Task: estimate the B3LYP-D4/C-PCM with 12 explicit outer waters result for [CrCl6]³⁻ in aqueous solution (quartet state, octahedral geometry).
Answer: d_avg(Cr–Cl) 2.407 Å, no. of H-bonds donated to outer H₂O 0.00 and number of HOH···solute hydrogen bonds from the outer waters 13